CuRuCaSi₂ [I4̄m2, tetragonal], (100) facet, 11.9-Å-thick slab by r2SCAN+SOC → mean density of states in a window of roughly ±0.2 eV centred on EF 0.483 states/eV per atom
Ru₆TiSi₅ [Cmmm, orthorhombic], (010) facet, 6.2-Å-thick slab by HSE → mean density of states in a window of roughly ±0.2 eV centred on EF 0.348 states/eV per atom
TiZr₅C₆ [C2/m, monoclinic], (100) facet, 6.9-Å-thick slab by r²SCAN → mean density of states in a window of roughly ±0.2 eV centred on EF 0.152 states/eV per atom
NbZr₂Se₆ [C2/m, monoclinic], ultrathin sheet, 1L by rVV10 → mean density of states in a window of roughly ±0.2 eV centred on EF 0.403 states/eV per atom
Zn₂Au₄YMg [R3̄m, rhombohedral], (112̄0) facet, 9.0-Å-thick slab by r²SCAN → mean density of states in a window of roughly ±0.2 eV centred on EF 0.432 states/eV per atom
Sn₂PdMg₂ [I4₁/amd, tetragonal] by GGA-PBEsol → mean density of states in a window of roughly ±0.2 eV centred on EF 0.248 states/eV per atom
Ba3As [R-3m], (11-20) surface, 9.2 Å film by GGA-PBEsol → mean density of states in a window of roughly ±0.2 eV centred on EF 1.317 states/eV per atom
CrRu2 [P63/mmc], (10-10) surface, 7.1 Å film by GGA-PBEsol → mean density of states in a window of roughly ±0.2 eV centred on EF 1.180 states/eV per atom, spin polarization near EF 23.78 %, largest single-site spin moment (m_max) 1.915 μ_B
ZrNbN [P4/nmm], (100) surface, 9.9 Å film by r²SCAN → mean density of states in a window of roughly ±0.2 eV centred on EF 0.499 states/eV per atom
Au2Al [I41/amd], (001) surface, 22.8 Å film by r²SCAN → mean density of states in a window of roughly ±0.2 eV centred on EF 0.292 states/eV per atom
Y3PdZn3Ge2 [P-62m] by v2-sregTM → mean density of states in a window of roughly ±0.2 eV centred on EF 0.390 states/eV per atom
RhPt4 [I4/m], (110) surface, 4.4 Å film by DFT-LDA → mean density of states in a window of roughly ±0.2 eV centred on EF 2.256 states/eV per atom